First-principles data

Task: estimate the r2SCAN result for NbLi2O3 (Immm, orthorhombic).
Answer: mean Bader basin volume (Li) 2.8 Å³ and mean Bader basin volume (Nb) 10.0 Å³